InP (110) surface, 12.5 Å film; PW91 (remark: doubtful: it includes the strain energy of another functional's geometry); surface energy γ 0.59 J/m2 [measured: surface energy 0.86 J/m² (single crystal, (110) face, indentation bend fracture)]
W$_2$MoSi$_6$ (001) surface (space group C222, No. 21), 19.8 Å film; DFT (PBE) (remark: doubtful: it includes the strain energy of another functional's geometry); surface energy γ 1.97 J/m2
Li4NH (space group I41/a), (001) surface, 12.3 Å film; r2SCAN meta-GGA; surface energy γ 0.90 J/m2
Ca$_2$CuO$_2$Cl$_2$ (100) surface (space group I4/mmm, No. 139), 7.7 Å film; MACE-MPA-0 (machine-learned potential); surface energy γ 0.61 J/m2
TiRu$_2$Cu (110) surface (space group P4/mmm, No. 123), 6.5 Å film; PW91 (remark: doubtful: it includes the strain energy of another functional's geometry); surface energy γ 1.93 J/m2
Li$_3$LaCSe (11$\bar{2}$0) surface (space group P3m1, No. 156), 4.0 Å film; DFT (PBE); surface energy γ 0.59 J/m2
SrI$_2$ (100) surface (space group Pnma, No. 62), 12.6 Å film; PET-OMAD-S (machine-learned potential); surface energy γ 0.08 J/m2
InGaAsBi (11$\bar{2}$0) surface (space group R3m, No. 160), 6.6 Å film; PET-OMat-S (machine-learned potential); surface energy γ 0.37 J/m2